Simulation summary

Within DD-PBE0 on r²SCAN+rVV10 geometries, rutile TiO₂ (C2/m phase, (111) film under 50% of the coherent epitaxial strain for IrO₂) (remark: not checked against measurements; its symmetry isn't settled) is found to have a theoretical electronic band gap of 3.03 eV.